Calculated properties

| Crystal | Case | Theory | Remark | Result |
|---|---|---|---|---|
| slab model of the tetragonal Hf0.5Zr0.5O2 (101) surface (P42/nmc, free-standing, 6 cation layers) | indexed on a 3.6 × 3.6 × 5.2 Å cell, Hf and Zr in alternate planes, bare, doped with 2 Gd for Hf and 1 O vacancy per 45 Å² cell, dopants in the middle layers | LDA on r2SCAN+rVV10 geometries | not checked against measurements; the doped film is only metastable | solution energy relative to bixbyite Gd2O3 and monoclinic HfO2 -0.298 eV per Gd; unsigned change in vacuum-level step relative to the undoped film 0.44 eV |
| a free-standing (-111) film of 6 cation layers cut from monoclinic (P21/c) ZrO2 | bare, doped with 2 Gd for Zr and 1 O vacancy per 44 Å² cell, dopants in the outermost cation layer | r2SCAN on r2SCAN+rVV10 geometries | not checked against measurements | solution energy relative to bixbyite Gd2O3 and monoclinic ZrO2 -0.333 eV per Gd; doping-induced shift of the dopant-side vacuum level relative to the far-side vacuum level -1.09 eV |